Relaxed structures from a DFT study of interstitial H in amorphous Al-Sn-Zn oxide (Al:Sn:Zn = 1:2:4)

They can include metastable forms and reference structures, such as a clean host or a free molecule. Learned potentials proposed many of the starting structures, and made any amorphous part.

A periodic cell (Al10HO95Sn20Zn40, charge +1), relaxed in r2SCAN:
166
Lattice="12.7325 0 0 0 12.7325 0 0 0 12.7325" pbc="T T T"
O 9.093 6.942 0.032
Sn 5.896 8.347 0.069
Sn 9.1 8.933 0.114
Zn 4.966 0.611 0.157
O 7.989 4.226 0.265
O 11.701 11.493 0.261
Zn 1.098 5.302 0.377
O 7.901 1.337 0.685
O 5.158 2.723 0.688
O 12.073 6.8 0.674
Zn 0.779 10.834 0.763
O 10.537 1.853 0.951
O 6.218 6.73 1.101
O 4.308 9.034 1.072
O 0.521 1.583 1.179
O 7.393 9.306 1.202
Zn 2.432 1.449 1.309
Zn 7.924 5.878 1.266
H 4.442 2.843 1.367
O 0.622 8.886 1.4
Zn 6.992 3.06 1.463
Zn 2.654 8.032 1.512
Sn 11.991 3.233 1.587
Zn 4.804 5.562 1.562
O 8.663 11.677 1.575
O 3.891 0.291 1.677
O 10.492 4.577 1.668
O 10.261 9.125 1.805
Zn 10.593 11.013 1.848
O 0.714 4.574 2.141
Sn 9.173 0.882 2.232
O 1.268 11.704 2.325
O 3.197 3.109 2.356
Sn 11.88 8.036 2.446
Al 7.497 10.603 2.402
O 3.232 6.199 2.51
Zn 4.258 10.26 2.513
O 5.988 4.42 2.747
O 5.94 11.194 2.764
Zn 0.063 0.482 2.903
O 8.368 2.681 2.947
O 10.883 12.578 2.876
O 11.82 2.303 3.339
O 8.212 6.158 3.291
O 2.625 9.083 3.278
Zn 4.873 12.72 3.299
Sn 2.255 4.551 3.438
Zn 10.002 5.195 3.375
Zn 4.787 3.033 3.5
O 10.78 7.016 3.658
Zn 9.017 7.938 3.844
O 8.297 9.843 3.794
Al 6.841 5.309 4.041
O 12.37 9.405 3.965
Sn 1.365 10.619 4.014
O 8.61 0.316 4.146
O 5.684 1.498 4.152
Zn 3.011 7.359 4.214
O 3.617 11.357 4.183
Sn 7.542 1.984 4.616
O 1.613 6.065 4.599
O 0.223 12.198 4.704
O 1.386 3.09 4.772
Zn 10.637 12.723 4.821
O 3.861 4.021 4.928
O 5.779 6.335 4.934
Sn 12.075 3.211 5.041
O 10.376 4.307 5.021
O 7.157 3.974 5.261
Zn 11.272 9.566 5.554
O 9.473 8.601 5.731
Sn 3.996 10.13 5.704
Sn 8.229 10.387 5.706
O 3.833 8.144 5.782
O 11.511 1.505 5.916
O 6.149 9.532 5.853
O 1.958 10.221 5.945
O 10.059 11.311 6.069
Sn 2.894 2.793 6.214
Zn 0.485 0.258 6.407
Zn 5.428 4.351 6.357
Zn 1.209 5.822 6.41
O 8.19 1.776 6.466
Sn 5.617 7.503 6.526
O 2.304 0.953 6.634
O 12.487 4.414 6.606
Zn 10.682 5.171 6.748
O 7.152 11.796 6.711
O 4.721 2.527 7.069
Zn 8.188 3.683 7.066
O 7.458 6.726 7.215
Zn 0.935 9.221 7.245
O 11.959 10.055 7.267
O 4.53 11.116 7.326
O 2.254 4.318 7.372
Al 7.935 0.389 7.533
Zn 10.425 1.82 7.451
O 4.904 5.86 7.6
O 1.039 7.28 7.577
Sn 9.01 7.883 7.613
O 8.041 9.643 7.66
Al 6.221 10.338 7.7
O 10.624 6.745 7.75
Al 10.871 11.441 7.839
Zn 3.479 12.64 7.757
O 9.934 3.65 7.865
O 12.154 0.032 8.042
O 9.59 0.231 8.162
Zn 0.57 3.645 8.164
O 6.698 3.904 8.207
O 5.465 8.698 8.183
Zn 3.496 5.039 8.684
Zn 6.527 5.782 8.749
O 7.225 1.089 8.964
Sn 5.635 2.364 8.962
O 2.138 9.142 9.095
O 1.186 2.102 9.227
Al 1.524 7.46 9.221
O 4.623 0.564 9.316
O 10.16 10.663 9.28
O 2.028 12.422 9.252
O 6.535 10.906 9.386
Al 0.329 0.38 9.525
O 3.828 3.348 9.627
O 12.254 4.259 9.639
Zn 11.104 7.038 9.643
O 9.146 8.015 9.636
Zn 4.477 9.001 9.741
Zn 10.282 4.156 9.751
Zn 8.264 9.962 9.838
O 2.758 6.394 9.872
Zn 8.982 1.1 9.986
Zn 2.907 1.402 9.998
O 0.129 7.474 10.305
Sn 1.971 10.715 10.291
O 0.006 11.462 10.341
Al 5.391 11.911 10.261
O 7.247 5.798 10.441
O 3.989 10.786 10.484
O 9.1 2.922 10.664
O 10.059 5.808 10.768
O 5.949 2.844 10.917
Al 8.506 6.88 10.932
O 12.472 1.274 11.016
Sn 0.459 3.133 10.978
Zn 7.429 4.032 11.118
Sn 10.86 11.04 11.108
O 4.569 7.888 11.308
O 9.88 0.136 11.376
Al 3.405 6.587 11.508
O 7.442 8.373 11.475
Sn 4.106 3.396 11.693
O 8.903 10.558 11.722
O 2.037 4.005 11.813
O 11.087 9.061 11.803
O 6.131 12.369 11.777
O 3.299 1.528 11.905
O 1.478 9.816 11.977
Sn 0.198 8.188 12.186
O 4.284 5.284 12.311
O 12.152 4.044 12.441
Zn 8.029 12.34 12.355
Zn 9.206 2.699 12.574
O 2.001 7.013 12.557
Zn 11.71 0.678 12.657
Zn 10.656 5.569 12.693

A periodic cell (Al10HO95Sn20Zn40, charge +1), relaxed in HSE06:
166
Lattice="12.7325 0 0 0 12.7325 0 0 0 12.7325" pbc="T T T"
O 9.101 6.95 0.034
Zn 4.947 0.621 0.135
Sn 5.914 8.324 0.089
Sn 9.1 8.932 0.107
O 11.699 11.504 0.249
O 7.995 4.219 0.271
Zn 1.116 5.293 0.375
O 7.903 1.328 0.688
O 5.144 2.754 0.678
O 12.074 6.828 0.675
Zn 0.774 10.838 0.756
O 10.537 1.854 0.966
O 6.222 6.712 1.107
O 4.33 9.01 1.074
O 0.519 1.584 1.186
O 7.407 9.296 1.204
Zn 2.436 1.467 1.32
Zn 7.934 5.872 1.271
H 4.434 2.864 1.357
O 0.611 8.895 1.384
Zn 6.989 3.057 1.459
Zn 2.659 8.027 1.503
Sn 11.998 3.231 1.594
Zn 4.802 5.55 1.568
O 8.655 11.678 1.579
O 3.898 0.305 1.672
O 10.513 4.576 1.673
O 10.26 9.151 1.779
Zn 10.585 11.041 1.827
O 0.727 4.562 2.136
Sn 9.164 0.882 2.226
O 1.267 11.692 2.327
O 3.196 3.121 2.365
Sn 11.864 8.073 2.422
Al 7.507 10.59 2.41
O 3.227 6.183 2.514
Zn 4.273 10.233 2.515
O 5.993 4.412 2.756
O 5.949 11.175 2.758
Zn 0.058 0.47 2.92
O 8.357 2.659 2.945
O 10.867 12.591 2.884
O 11.851 2.316 3.343
O 8.219 6.144 3.303
O 2.611 9.075 3.261
Zn 4.878 12.7 3.287
Sn 2.25 4.548 3.442
Zn 10.032 5.217 3.376
Zn 4.783 3.036 3.507
O 10.781 7.051 3.63
O 8.293 9.838 3.812
Zn 9.01 7.928 3.866
O 12.37 9.413 3.948
Al 6.858 5.284 4.049
Sn 1.37 10.607 4.004
O 8.591 0.318 4.125
O 5.68 1.489 4.138
Zn 2.982 7.361 4.207
O 3.633 11.319 4.181
Sn 7.525 1.97 4.602
O 1.615 6.048 4.604
O 0.259 12.182 4.704
Zn 10.574 0.015 4.822
O 1.388 3.107 4.786
O 3.852 4.016 4.931
Sn 12.085 3.207 5.046
O 10.424 4.327 5.014
O 5.817 6.293 4.979
O 7.168 3.943 5.255
Zn 11.269 9.599 5.542
O 3.873 8.139 5.743
Sn 3.996 10.114 5.704
Sn 8.224 10.367 5.722
O 9.471 8.605 5.752
O 11.508 1.502 5.897
O 6.163 9.518 5.86
O 1.968 10.177 5.916
O 10.036 11.315 6.068
Sn 2.893 2.812 6.222
Zn 5.434 4.371 6.346
Zn 0.483 0.264 6.397
O 8.173 1.74 6.438
Zn 1.196 5.817 6.415
Sn 5.625 7.5 6.534
O 2.298 0.983 6.643
O 12.495 4.384 6.621
O 7.154 11.776 6.713
Zn 10.695 5.143 6.774
O 4.71 2.545 7.076
Zn 8.188 3.612 7.079
O 7.458 6.751 7.23
O 11.965 10.099 7.248
Zn 0.929 9.235 7.256
O 4.529 11.123 7.297
O 2.258 4.322 7.381
Al 7.926 0.379 7.524
Zn 10.485 1.784 7.483
O 4.916 5.871 7.611
O 1.027 7.278 7.582
Sn 9.01 7.883 7.624
O 8.041 9.636 7.674
Al 6.213 10.335 7.689
Zn 3.477 12.646 7.748
O 10.601 6.734 7.758
Al 10.866 11.451 7.841
O 9.941 3.612 7.869
O 12.133 0.076 8.05
O 9.573 0.226 8.164
Zn 0.587 3.653 8.19
O 6.699 3.894 8.201
O 5.441 8.709 8.166
Zn 3.498 5.063 8.685
Zn 6.553 5.771 8.742
O 7.206 1.091 8.943
Sn 5.625 2.372 8.956
O 2.063 9.17 9.073
Al 1.51 7.475 9.222
O 4.616 0.574 9.304
O 1.187 2.103 9.253
O 10.172 10.668 9.283
O 2.018 12.423 9.254
O 6.51 10.889 9.383
Al 0.326 0.389 9.535
O 3.832 3.363 9.624
Zn 11.1 7.035 9.648
O 9.143 8.014 9.64
O 12.25 4.239 9.657
Zn 10.278 4.145 9.761
Zn 4.56 9.025 9.783
Zn 8.274 9.97 9.826
O 2.761 6.428 9.87
Zn 8.963 1.098 9.982
Zn 2.907 1.405 9.999
Al 5.379 11.918 10.245
O 0.126 7.469 10.317
Sn 1.956 10.718 10.277
O 12.731 11.478 10.342
O 7.262 5.797 10.441
O 3.971 10.795 10.467
O 9.095 2.913 10.67
O 10.062 5.806 10.774
O 5.938 2.861 10.901
Al 8.513 6.877 10.939
O 12.465 1.284 11.021
Sn 0.455 3.129 10.991
Zn 7.431 4.032 11.127
Sn 10.858 11.049 11.108
O 4.588 7.89 11.326
O 9.86 0.121 11.368
Al 3.404 6.604 11.506
O 7.442 8.361 11.493
Sn 4.104 3.41 11.678
O 8.907 10.544 11.716
O 2.033 3.997 11.799
O 11.098 9.079 11.803
O 6.118 12.373 11.758
O 3.306 1.551 11.898
O 1.466 9.825 11.957
Sn 0.197 8.199 12.182
O 4.267 5.289 12.299
Zn 8.016 12.328 12.36
O 12.164 4.034 12.454
Zn 9.204 2.688 12.58
O 1.998 7.021 12.553
Zn 11.718 0.689 12.669
Zn 10.674 5.579 12.702

A periodic cell (Al10HO95Sn20Zn40, charge +1), relaxed in r2SCAN:
166
Lattice="12.7325 0 0 0 12.7325 0 0 0 12.7325" pbc="T T T"
O 9.057 6.968 0.047
Sn 9.082 8.96 0.093
Zn 5.106 0.789 0.156
O 7.998 4.295 0.226
Sn 5.831 8.499 0.161
O 11.707 11.507 0.254
Zn 1.143 5.3 0.453
O 7.966 1.331 0.634
O 12.036 6.794 0.665
Zn 0.715 10.821 0.728
O 5.189 2.645 0.827
O 10.569 1.865 0.933
O 4.243 9.292 1.148
Zn 2.5 1.456 1.206
O 6.151 6.898 1.217
O 7.402 9.414 1.209
O 0.527 1.503 1.259
Zn 7.816 5.93 1.259
Zn 7.013 3.071 1.368
O 0.549 8.902 1.387
O 8.829 11.696 1.526
O 3.943 0.101 1.629
Sn 12.005 3.244 1.6
Zn 4.793 5.623 1.599
Zn 2.692 8.071 1.596
H 5.944 11.755 1.564
O 10.466 4.556 1.661
O 10.22 9.145 1.799
Zn 3.555 10.906 1.948
Zn 10.696 11.018 1.897
Sn 9.217 0.914 2.204
O 0.643 4.631 2.205
O 1.593 11.481 2.24
O 2.955 3.042 2.306
Sn 11.825 8.02 2.414
Al 7.689 10.666 2.395
O 3.199 6.171 2.541
O 6.211 11.596 2.481
O 6.018 4.485 2.698
O 8.361 2.696 2.902
Zn 4.752 2.957 2.923
O 10.926 12.599 2.934
Zn 0.102 0.566 2.966
O 8.194 6.185 3.303
Zn 4.836 0.012 3.432
O 11.762 2.348 3.352
Zn 9.976 5.184 3.368
O 2.437 8.937 3.373
Sn 2.227 4.488 3.473
O 10.761 7.014 3.662
O 8.26 9.868 3.837
Zn 9.003 7.927 3.879
O 12.234 9.478 3.914
O 5.617 1.602 4.036
Al 6.834 5.308 4.035
Sn 1.301 10.508 4.005
O 8.552 0.331 4.085
O 3.79 11.261 4.066
Zn 2.971 7.288 4.274
Sn 7.473 2.023 4.555
O 0.428 12.25 4.586
O 1.601 5.983 4.656
Zn 10.461 0.072 4.836
O 1.344 3.039 4.826
O 3.866 3.904 4.803
O 10.364 4.337 5.041
O 5.743 6.261 4.988
Sn 12.05 3.223 5.067
O 7.169 3.981 5.257
Zn 11.236 9.598 5.566
Sn 4.021 10.082 5.624
O 3.836 8.108 5.807
O 9.46 8.595 5.769
Sn 8.216 10.353 5.766
O 11.501 1.466 5.877
O 6.167 9.484 5.872
O 1.99 10.233 5.911
O 10.036 11.316 6.06
Sn 2.939 2.77 6.186
Zn 5.338 4.405 6.174
Zn 0.512 0.265 6.346
O 8.091 1.737 6.407
Zn 1.208 5.795 6.466
O 2.346 0.937 6.647
Sn 5.603 7.468 6.571
O 12.469 4.398 6.653
O 7.135 11.769 6.732
Zn 10.66 5.148 6.794
O 4.765 2.626 7.109
Zn 8.178 3.592 7.078
O 7.453 6.711 7.228
O 12.043 10.182 7.197
Zn 0.98 9.246 7.256
O 4.518 11.084 7.271
O 2.293 4.29 7.379
Al 7.925 0.388 7.518
Zn 10.595 1.771 7.55
O 4.921 5.791 7.61
O 1.04 7.288 7.586
Sn 8.992 7.861 7.662
O 8.024 9.624 7.709
Al 6.181 10.325 7.716
O 10.603 6.727 7.803
Al 10.884 11.483 7.827
Zn 3.488 12.597 7.788
O 9.961 3.573 7.873
O 12.158 0.135 8.044
O 9.59 0.222 8.126
Zn 0.606 3.635 8.177
O 5.452 8.679 8.214
O 6.873 3.848 8.42
Zn 3.516 4.991 8.734
Zn 6.539 5.726 8.749
O 7.234 1.049 8.979
Sn 5.658 2.372 9.013
O 2.097 9.157 9.077
Al 1.536 7.457 9.232
O 10.198 10.639 9.239
O 4.638 0.559 9.348
O 1.238 2.124 9.254
O 2.054 12.435 9.272
O 6.498 10.887 9.406
Al 0.371 0.414 9.539
O 3.878 3.355 9.749
Zn 10.304 4.15 9.75
O 12.282 4.265 9.655
Zn 11.089 7.019 9.702
O 9.107 8.017 9.685
Zn 4.556 8.996 9.817
Zn 8.256 9.973 9.827
O 2.79 6.41 9.898
Zn 8.983 1.12 9.972
Zn 2.954 1.446 10.039
O 0.137 7.442 10.318
Sn 1.976 10.713 10.287
O 0.016 11.483 10.32
Al 5.393 11.909 10.311
O 7.171 5.827 10.484
O 3.989 10.781 10.512
O 9.13 2.923 10.677
O 10.013 5.793 10.788
O 12.552 1.294 11.047
O 5.989 2.765 11
Sn 0.512 3.168 11.002
Al 8.441 6.889 10.973
Zn 7.445 4.024 11.053
Sn 10.881 11.03 11.075
O 9.94 0.137 11.317
O 4.523 7.948 11.418
O 7.379 8.41 11.534
Al 3.413 6.586 11.553
O 8.912 10.573 11.675
O 11.094 9.066 11.793
Sn 4.187 3.382 11.868
O 2.08 4.012 11.891
O 6.144 12.3 11.855
O 3.31 1.515 11.969
O 1.472 9.8 11.959
Sn 0.207 8.165 12.192
Zn 8.105 12.367 12.305
O 4.333 5.309 12.36
O 12.174 4.038 12.46
Zn 11.736 0.688 12.649
Zn 9.245 2.78 12.591
O 2.017 7.021 12.619
Zn 10.611 5.562 12.708

A periodic cell (Al10HO95Sn20Zn40, charge +1), relaxed in HSE06:
166
Lattice="12.7325 0 0 0 12.7325 0 0 0 12.7325" pbc="T T T"
O 9.063 6.978 0.046
Sn 9.078 8.96 0.083
Zn 5.092 0.795 0.151
O 8.007 4.287 0.236
Sn 5.843 8.477 0.178
O 11.712 11.519 0.247
Zn 1.169 5.287 0.448
O 7.967 1.327 0.642
O 12.032 6.823 0.664
Zn 0.72 10.823 0.719
O 5.178 2.663 0.812
O 10.568 1.868 0.952
O 4.263 9.276 1.142
Zn 2.509 1.462 1.218
O 6.156 6.879 1.218
O 7.412 9.402 1.21
O 0.526 1.507 1.27
Zn 7.83 5.926 1.264
Zn 7.005 3.069 1.366
O 0.53 8.913 1.371
O 8.815 11.701 1.532
O 3.953 0.094 1.629
Sn 12.009 3.249 1.607
Zn 4.794 5.606 1.597
Zn 2.702 8.064 1.588
H 5.957 11.731 1.551
O 10.488 4.564 1.668
O 10.213 9.172 1.772
Zn 10.686 11.047 1.873
Zn 3.571 10.891 1.962
Sn 9.207 0.917 2.204
O 0.664 4.616 2.196
O 1.613 11.451 2.236
O 2.956 3.032 2.34
Sn 11.802 8.056 2.387
Al 7.696 10.652 2.398
O 3.2 6.149 2.542
O 6.213 11.569 2.466
O 6.019 4.477 2.709
O 8.353 2.681 2.905
Zn 4.751 2.959 2.949
O 10.906 12.616 2.938
Zn 0.083 0.583 2.986
O 8.198 6.171 3.314
O 11.79 2.369 3.359
Zn 10.002 5.206 3.371
O 2.419 8.925 3.356
Zn 4.855 12.726 3.422
Sn 2.227 4.483 3.479
O 10.758 7.052 3.636
Zn 8.987 7.918 3.899
O 12.232 9.486 3.899
O 8.252 9.868 3.851
O 5.623 1.589 4.035
Al 6.842 5.292 4.043
Sn 1.297 10.493 3.987
O 8.537 0.338 4.07
O 3.824 11.232 4.067
Zn 2.956 7.288 4.265
Sn 7.466 2.018 4.548
O 0.451 12.238 4.574
O 1.611 5.967 4.662
Zn 10.422 0.081 4.838
O 1.345 3.056 4.843
O 3.859 3.9 4.818
O 10.413 4.36 5.037
O 5.776 6.249 5.013
Sn 12.06 3.224 5.077
O 7.172 3.96 5.254
Zn 11.223 9.614 5.553
Sn 4.022 10.074 5.623
O 3.868 8.11 5.775
O 9.447 8.599 5.782
Sn 8.207 10.342 5.777
O 11.503 1.468 5.865
O 6.176 9.478 5.879
O 1.994 10.202 5.878
O 10.014 11.318 6.061
Sn 2.936 2.782 6.195
Zn 5.342 4.406 6.185
Zn 0.515 0.263 6.333
O 8.091 1.716 6.387
Zn 1.203 5.787 6.471
O 2.343 0.958 6.65
Sn 5.607 7.469 6.574
O 12.477 4.375 6.67
O 7.136 11.759 6.734
Zn 10.678 5.139 6.814
O 4.748 2.624 7.121
Zn 8.173 3.553 7.088
O 7.45 6.733 7.24
O 12.037 10.2 7.178
O 4.515 11.087 7.248
Zn 0.97 9.253 7.252
O 2.296 4.287 7.389
Al 7.92 0.382 7.511
Zn 10.605 1.762 7.543
O 4.924 5.805 7.616
O 1.036 7.286 7.589
Sn 8.985 7.866 7.669
O 8.025 9.622 7.717
Al 6.172 10.322 7.707
O 10.584 6.734 7.804
Al 10.884 11.488 7.826
Zn 3.488 12.603 7.782
O 9.958 3.564 7.873
O 12.154 0.145 8.046
O 9.582 0.227 8.125
Zn 0.622 3.637 8.202
O 5.436 8.685 8.202
O 6.848 3.842 8.396
Zn 3.517 5.007 8.738
Zn 6.555 5.722 8.742
O 7.22 1.057 8.958
Sn 5.647 2.376 9.011
O 2.042 9.177 9.063
Al 1.525 7.471 9.232
O 10.209 10.652 9.243
O 4.633 0.566 9.343
O 1.238 2.118 9.278
O 2.048 12.431 9.277
O 6.478 10.875 9.404
Al 0.368 0.414 9.545
O 3.881 3.362 9.75
O 12.279 4.24 9.673
Zn 11.081 7.035 9.703
O 9.102 8.02 9.685
Zn 10.303 4.146 9.759
Zn 4.62 9.014 9.847
Zn 8.268 9.986 9.815
O 2.786 6.434 9.898
Zn 8.975 1.121 9.963
Zn 2.953 1.444 10.046
O 0.134 7.444 10.326
Sn 1.967 10.713 10.277
O 0.012 11.492 10.328
Al 5.382 11.913 10.302
O 7.191 5.824 10.476
O 3.976 10.786 10.499
O 9.127 2.918 10.679
O 10.019 5.799 10.79
O 5.98 2.782 10.985
Sn 0.506 3.156 11.014
Al 8.449 6.888 10.975
O 12.541 1.297 11.05
Zn 7.446 4.028 11.07
Sn 10.881 11.042 11.078
O 9.916 0.124 11.314
O 4.541 7.944 11.43
Al 3.41 6.6 11.551
O 7.375 8.4 11.55
O 8.917 10.561 11.671
O 11.103 9.086 11.791
O 6.135 12.311 11.838
Sn 4.186 3.385 11.855
O 2.075 3.996 11.878
O 1.464 9.803 11.941
O 3.312 1.53 11.97
Sn 0.204 8.176 12.188
O 4.311 5.307 12.349
Zn 8.096 12.359 12.31
O 12.184 4.025 12.472
Zn 9.243 2.761 12.591
O 2.013 7.027 12.617
Zn 11.752 0.701 12.67
Zn 10.627 5.575 12.713

A periodic cell (Al10HO95Sn20Zn40, charge +1), relaxed in r2SCAN:
166
Lattice="12.7325 0 0 0 12.7325 0 0 0 12.7325" pbc="T T T"
Zn 9.414 3.19 0.026
O 9.139 6.897 0.08
Sn 5.934 8.32 0.064
Sn 9.139 8.891 0.14
H 0.501 1.294 0.158
O 11.564 11.608 0.183
Zn 5.637 1.035 0.298
O 7.888 4.323 0.283
O 7.657 1.215 0.71
Zn 0.609 10.991 0.709
Zn 1.617 5.513 0.826
O 12.172 6.81 0.754
O 4.42 9.408 0.773
O 5.083 2.841 0.857
O 10.402 1.834 1.015
Zn 4.855 11.22 0.97
O 0.624 1.627 1.067
Zn 2.67 1.393 1.192
O 6.115 6.791 1.244
O 7.444 9.254 1.229
Zn 7.858 5.971 1.312
Zn 2.699 8.697 1.317
O 0.515 9.061 1.344
O 4.156 0.196 1.466
Zn 6.97 3.148 1.486
O 8.708 11.623 1.536
Sn 11.986 3.233 1.567
O 10.409 4.516 1.634
Zn 4.785 5.478 1.596
O 10.275 9.153 1.825
Zn 10.627 11.046 1.859
Sn 9.021 0.835 2.219
O 0.621 4.555 2.207
O 1.245 11.784 2.279
O 3.068 5.85 2.393
Al 7.549 10.559 2.42
O 2.877 2.799 2.506
Sn 11.908 8.105 2.481
O 6.047 11.32 2.556
O 5.988 4.412 2.802
O 10.8 12.597 2.945
Zn 0.01 0.42 3.034
O 8.279 2.625 2.958
Zn 4.701 2.875 3.035
O 2.465 8.974 3.207
O 11.974 2.259 3.288
O 8.216 6.149 3.341
Zn 10.018 5.212 3.353
Zn 4.776 12.524 3.356
Sn 2.184 4.346 3.546
O 10.8 7.009 3.632
O 8.29 9.802 3.842
Zn 9.062 7.923 3.912
O 5.534 1.451 4.048
O 12.353 9.482 3.952
Sn 1.466 10.633 3.969
O 8.441 0.257 4.124
Al 6.872 5.246 4.08
Zn 2.852 7.305 4.081
O 3.515 11.383 4.285
Sn 7.356 1.927 4.605
O 1.612 5.944 4.638
O 0.346 12.168 4.736
Zn 10.358 0.044 4.843
O 1.327 2.984 4.932
O 3.841 3.844 4.869
O 10.37 4.246 4.964
O 5.761 6.189 4.999
Sn 12.037 3.129 5.054
O 7.154 3.912 5.308
Zn 11.294 9.714 5.544
O 3.855 8.036 5.649
Sn 3.979 10.031 5.651
O 9.529 8.591 5.803
Sn 8.186 10.309 5.765
O 11.398 1.426 5.861
O 6.127 9.467 5.85
O 1.949 10.043 5.891
O 9.984 11.307 6.084
Zn 5.303 4.404 6.165
Sn 2.918 2.73 6.268
Zn 0.461 0.205 6.44
Zn 1.175 5.789 6.444
O 7.998 1.676 6.453
Sn 5.596 7.439 6.534
O 12.427 4.357 6.627
Zn 10.59 5.046 6.727
O 2.277 0.937 6.783
O 7.085 11.715 6.761
Zn 8.1 3.518 7.124
O 4.754 2.599 7.157
O 7.467 6.693 7.211
Zn 0.889 9.208 7.243
O 12.031 10.267 7.231
O 4.471 11.031 7.312
O 2.261 4.293 7.405
Al 7.861 0.326 7.556
Zn 10.57 1.714 7.585
O 4.952 5.761 7.62
O 0.955 7.243 7.621
Sn 9.037 7.825 7.667
O 7.974 9.563 7.687
Al 6.155 10.28 7.715
O 10.588 6.583 7.79
Zn 3.464 12.551 7.807
O 9.91 3.51 7.9
Al 10.807 11.492 7.855
O 12.062 0.215 8.114
O 9.517 0.193 8.161
Zn 0.551 3.673 8.183
O 5.388 8.641 8.166
O 6.876 3.786 8.546
Zn 3.519 5.011 8.717
Zn 6.591 5.713 8.748
O 7.139 0.976 9.019
Sn 5.595 2.339 9.054
O 2.037 9.178 9.066
Al 1.541 7.472 9.23
O 10.13 10.587 9.228
O 1.11 2.204 9.333
O 1.966 12.49 9.311
O 4.569 0.534 9.396
O 6.428 10.809 9.443
Al 0.285 0.458 9.612
Zn 11.422 6.494 9.557
O 9.04 7.992 9.642
O 12.239 4.42 9.653
O 3.835 3.374 9.761
Zn 10.183 4.08 9.772
Zn 4.527 9.021 9.778
Zn 8.194 9.852 9.836
O 2.792 6.425 9.867
Zn 8.814 1.18 10.008
Zn 2.874 1.461 10.028
Sn 1.901 10.738 10.266
O 12.662 11.494 10.312
Al 5.323 11.866 10.331
O 0.188 7.412 10.364
O 7.255 5.752 10.486
O 3.908 10.765 10.49
O 9.092 2.904 10.827
O 10.081 5.768 10.783
Al 8.542 6.827 10.932
Sn 0.452 3.284 11.048
Sn 10.822 10.936 11.048
O 5.903 2.646 11.076
Zn 7.341 3.955 11.117
O 9.727 0.043 11.233
O 12.521 1.322 11.169
O 4.659 7.848 11.276
Al 3.432 6.622 11.505
O 7.483 8.3 11.532
O 8.887 10.478 11.696
O 11.104 9.037 11.835
O 3.026 1.671 11.937
Sn 4.072 3.393 11.87
O 6.012 12.138 11.949
O 1.933 4.217 11.983
O 1.441 9.905 11.987
Sn 0.227 8.19 12.211
O 4.29 5.317 12.317
Zn 11.123 0.755 12.355
O 11.785 3.812 12.365
Zn 8.016 12.202 12.358
O 2.14 7.234 12.626
Zn 10.767 5.66 12.722
